* Au(111) covered by V8N(100), coincidence cell 4: r²SCAN+rVV10 ideal work of separation (W_sep) 4.27 J/m2, shortest interatomic distance across the interface 2.63 angstrom, Φ(V8N) − Φ(Au) -0.355 eV
* I4/mcm Ni2B(110) on P63/mmc Tl(0001): r²SCAN+rVV10 ideal work of separation (W_sep) 2.33 J/m2, shortest interatomic distance across the interface 2.58 angstrom, Φ(Ni2B) − Φ(Tl) 1.13 eV